When the (100) surface plane of tetragonal NiCuSrAs2 (I-4m2) (slab thickness = 8.3 Å) is calculated with PBEsol, the work function φ is 3.76 eV.
When a (0001) film of Mg3Au (about 13 Å thick, with Hg for the outermost Mg) is calculated with PBEsol, the work function φ is 4.26 eV.
When Se-site P (P_Se) (site 1 of 3) in a sheet of Ta2PdS3Se3 (on 1 of 9 sublattice sites) is calculated with LDA, the work function φ is 5.71 eV.
We ran WC on the (100) surface plane of orthorhombic FeCo (Cmmm) (slab thickness = 6.9 Å) and found that its work function φ is 3.47 eV.
When the (010) surface plane of orthorhombic Sn2V (Fddd) (slab thickness = 4.7 Å) is calculated with r2SCAN, the work function φ is 4.13 eV.
We ran PBEsol on the (0001) surface plane of corundum-type Ti2O3 (slab thickness = 9.3 Å) and found that its work function φ is 3.19 eV. As measured, Ti2O3 (R-3c) has a work function of 3.9 eV (single crystal, (10-12) face, UHV cleaved).
When the (010) surface plane of orthorhombic GaAgCa2 (Amm2) (slab thickness = 6.1 Å) is calculated with PBEsol, the work function φ is 3.22 eV.
We ran r2SCAN on the (010) surface plane of orthorhombic NiCoGe2 (Pmn2_1) (slab thickness = 16.0 Å) and found that its work function φ is 4.76 eV.
When the (001) surface plane of MnP-type CrP (Pnma) (slab thickness = 11.8 Å) is calculated with PBEsol (remark: doubtful), the work function φ is 4.89 eV.
When the (11-20) surface of Ti2CN (R-3m) (9.0 Å film) is calculated with r2SCAN+D3(BJ)-ATM, the work function φ is 3.55 eV.
We ran PBEsol on the (010) surface plane of orthorhombic TiGeSi (Fdd2) (slab thickness = 6.4 Å) and found that its work function φ is 4.03 eV.
When the (11-20) surface plane of rhombohedral Al4CuPt (R-3m) (slab thickness = 4.1 Å) is calculated with PBEsol, the work function φ is 4.58 eV.
We ran r2SCAN on the (0001) surface of hcp Ru (P63/mmc) (4.2 Å film) and found that its work function φ is 5.03 eV. Measurements on it find a work function of 5.52 eV (single crystal, (0001) face, photoemission).
We ran r2SCAN+rVV10 on a sheet of monoclinic TaTiS2Te2 (C2/m) (2 ML) and found that its work function φ is 4.79 eV.
When a (100) film of SnSrP (ca. 9 Å thick, in the ordered crystal's own setting, outermost Sn sites occupied by Ga) is calculated with PBEsol, the work function φ is 3.15 eV.
We ran PBEsol on the (010) surface plane of orthorhombic SnCa (Cmcm) (slab thickness = 11.5 Å) and found that its work function φ is 2.57 eV.
When the (101) surface plane of tetragonal In2Ni (I4/mcm) (slab thickness = 10.5 Å) is calculated with r2SCAN, the work function φ is 4.28 eV.
When the (11-20) surface plane of trigonal Al5Cu2Ni2Pt (P3m1) (slab thickness = 4.0 Å) is calculated with PBE, the work function φ is 4.32 eV.
We ran PBEsol on the (110) surface plane of orthorhombic MoTiSi4 (F222) (slab thickness = 8.0 Å) and found that its work function φ is 4.13 eV.
When a sheet of monoclinic WNbS4 (Cm) (2 ML) is calculated with PBE+D3(BJ), the work function φ is 5.89 eV.
When the (111) surface of Fe3Ge (Pm-3m) (10.5 Å film) is calculated with LDA, the work function φ is 4.53 eV.
When a sheet of monoclinic MoWNbS6 (Cm) (2 ML) is calculated with PBE+D3(BJ), the work function φ is 5.86 eV.
When the (100) surface plane of monoclinic Ni2Co3Si10 (C2/m) (slab thickness = 10.9 Å) is calculated with LDA, the work function φ is 5.07 eV.
We ran r2SCAN+D3(BJ) on the (110) surface plane of β-PbLi (Pm-3m) (slab thickness = 9.9 Å) and found that its work function φ is 3.54 eV.
When the (001) surface of Ir2Al9 (P21/c) (8.7 Å film) is calculated with PBE, the work function φ is 4.36 eV.
When the (0001) surface plane of trigonal NiFe2 (P-3m1) (slab thickness = 9.8 Å) is calculated with PBE, the work function φ is 4.02 eV.
We ran PBEsol on the (010) surface plane of monoclinic NbSb2 (C2/m) (slab thickness = 7.2 Å) and found that its work function φ is 4.47 eV.
We ran vdW-DF-C09 on the (100) surface of Ti2GeSi3 (C2) (4.2 Å film) and found that its work function φ is 4.22 eV.
We ran rev-vdW-DF2 on the (010) surface plane of orthorhombic TiHfN (Cmmm) (slab thickness = 3.7 Å) and found that its work function φ is 3.85 eV.
We ran LDA on the (110) surface plane of cubic AlZnPdSc (F-43m) (slab thickness = 11.3 Å) and found that its work function φ is 3.88 eV.
When the (11-20) surface plane of rhombohedral Sn3CuAu2 (R-3c) (slab thickness = 7.4 Å) is calculated with PBE, the work function φ is 4.08 eV.
We ran PBEsol on a (100) film of Ta4NbC5 (about 9 Å thick ({211} on the underlying cubic axes), with W for the outermost Ta) and found that its work function φ is 4.49 eV.